Computed values

With DFT-PBEsol, we obtain for Ti3Au (I4/mmm) a resistivity times mean free path, ρλ (along c) of 13.14 10⁻¹⁶ Ω m².
Calculations on CaLi2As2 (P-3m1) with DFT-r2SCAN yield a resistivity times mean free path, ρλ (along c) of 159.3 10⁻¹⁶ Ω m².
Calculations on YPd2AlGa2 (P-3m1) with DFT-r2SCAN yield a resistivity times mean free path, ρλ (along c) of 15.01 10⁻¹⁶ Ω m².
With DFT-r2SCAN, we obtain for TiPtZn (P-3m1) a resistivity times mean free path, ρλ (along c) of 35.67 10⁻¹⁶ Ω m².